Computed values

Within r2SCAN+U, Co₂CaO₄ in No. 88 is found to have a density of 4.76 g/cm³ and an energy above competing phases of 103 meV/atom. Within DFT-r2SCAN, FeScP in No. 62 is found to have a density of 5.05 g/cm³, an energy above competing phases of 62 meV/atom, a cohesive energy of 5.09 eV/atom and a states at Fermi level of 0.19 per eV per atom. defect chalcopyrite Ga₂ZnS₄ in No. 82 was studied in DFT-r2SCAN, where its density equals 3.77 g/cm³ and its cohesive energy equals 3.60 eV/atom. In experiments on it, the density is 3.8 g/cm³ (thiogallate). Within DFT-r2SCAN, Ga₅Rh₆ in No. 139 is found to have a density of 10.73 g/cm³, an energy above competing phases of 2 meV/atom, a cohesive energy of 4.92 eV/atom and a states at Fermi level of 0.40 per eV per atom. Fe₄ZnMgO₈ in No. 216 was studied in r2SCAN+U, where its density equals 4.84 g/cm³ and its energy above competing phases equals 20 meV/atom. Au₃SrGe in No. 129 was studied in DFT-r2SCAN, where its density equals 11.27 g/cm³, its energy above competing phases equals -20 meV/atom, its cohesive energy equals 3.74 eV/atom and its states at Fermi level equals 0.43 per eV per atom. NiMnV₂ in No. 225 was studied in DFT-r2SCAN, where its density equals 7.22 g/cm³, its energy above competing phases equals 149 meV/atom, its cohesive energy equals 4.37 eV/atom and its states at Fermi level equals 1.21 per eV per atom. MoVTi₃ in No. 11 was studied in DFT-r2SCAN, where its density equals 5.96 g/cm³, its energy above competing phases equals 8 meV/atom, its cohesive energy equals 4.92 eV/atom and its states at Fermi level equals 0.97 per eV per atom. Mn₂Ge in No. 194 was studied in DFT-r2SCAN, where its density equals 7.01 g/cm³, its energy above competing phases equals 29 meV/atom, its cohesive energy equals 3.60 eV/atom and its states at Fermi level equals 0.41 per eV per atom. Within DFT-r2SCAN, Y3Zr2N4 in P-3m1 is found to have a density of 6.13 g/cm³, an energy above competing phases of 45 meV/atom, a cohesive energy of 6.49 eV/atom and a states at Fermi level of 0.22 per eV per atom. PdTh₂Si₃ in No. 69 was studied in DFT-r2SCAN, where its density equals 8.67 g/cm³, its energy above competing phases equals -40 meV/atom, its cohesive energy equals 5.92 eV/atom and its states at Fermi level equals 0.31 per eV per atom. Within DFT-r2SCAN, Ga₄Ni₉Mn₃ in No. 123 is found to have a density of 8.58 g/cm³, an energy above competing phases of 7 meV/atom, a cohesive energy of 4.29 eV/atom and a states at Fermi level of 0.37 per eV per atom. Within DFT-r2SCAN, CuCaP in No. 194 is found to have a density of 4.07 g/cm³, an energy above competing phases of -131 meV/atom, a cohesive energy of 4.12 eV/atom and a states at Fermi level of 0.04 per eV per atom. Within DFT-r2SCAN, GaNiTi in No. 189 is found to have a density of 7.17 g/cm³, an energy above competing phases of -36 meV/atom, a cohesive energy of 4.63 eV/atom and a states at Fermi level of 0.49 per eV per atom. Cs2B12H12 in Fm-3 was studied in DFT-r2SCAN, where its density equals 1.89 g/cm³, its energy above competing phases equals -182 meV/atom and its cohesive energy equals 4.42 eV/atom. Within r2SCAN+rVV10, V₃PaO₆ in No. 146 is found to have a density of 6.98 g/cm³, an energy above competing phases of 49 meV/atom and a cohesive energy of 6.82 eV/atom.